Computed values

r2SCAN+rVV10 predicts that LaInTe2 [R-3m, #166] has a n(La 5d) per atom summed over filled states of 1.9, a n(La 4f) per atom summed over filled states of 0.2, an occupied La 4f band center relative to the valence band maximum of -2.17 eV, a n(In 5s) per atom summed over filled states of 1.9, an occupied In 5s band center relative to the valence band maximum of -3.85 eV and a n(In 5p) per atom summed over filled states of 1.1.
r²SCAN gives YSc2As [Cmcm, #63] a n(As 4p) per atom summed over filled states of 4.0 and a mean energy of the filled arsenic 4p states measured from the Fermi level of -3.72 eV.
r²SCAN predicts that YZr2Ga2 [P4/mbm, #127] has a n(Ga 4p) per atom summed over filled states of 2.4 and a mean energy of the filled gallium 4p states measured from the Fermi level of -1.99 eV.
r²SCAN gives Y3Ni7Cu2 [R-3m, #166] a n(Y 4d) per atom summed over filled states of 2.3, a mean energy of the filled yttrium 4d states measured from the Fermi level of -2.61 eV, a n(Ni 3d) per atom summed over filled states of 8.9, a mean energy of the filled nickel 3d states measured from the Fermi level of -1.78 eV, a n(Cu 3d) per atom summed over filled states of 9.7 and a mean energy of the filled copper 3d states measured from the Fermi level of -3.26 eV.
r²SCAN gives Ag5Au5Sn2 [C2/m] a n(Sn 5p) per atom summed over filled states of 3.0 and a mean energy of the filled tin 5p states measured from the Fermi level of -3.92 eV.
r²SCAN predicts that K3Al4(PO4)2F9 [P21/m, #11] has a n(O 2p) per atom summed over filled states of 5.1, an occupied O 2p band center relative to the valence band maximum of -2.60 eV, a n(F 2p) per atom summed over filled states of 5.7 and an occupied F 2p band center relative to the valence band maximum of -3.77 eV.
r2SCAN+rVV10 predicts that CuScSn2Se5 [Cmc21, #36] has a n(Se 4p) per atom summed over filled states of 4.6 and a mean energy of the filled selenium 4p states measured from the Fermi level of -2.55 eV.
r²SCAN gives MnPt5Ag2 [I4/mmm] a n(Mn 3d) per atom summed over filled states of 5.5, a mean energy of the filled manganese 3d states measured from the Fermi level of -2.89 eV, a n(Pt 5d) per atom summed over filled states of 9.1, a mean energy of the filled platinum 5d states measured from the Fermi level of -3.13 eV, a n(Ag 4d) per atom summed over filled states of 9.8 and a mean energy of the filled silver 4d states measured from the Fermi level of -4.47 eV.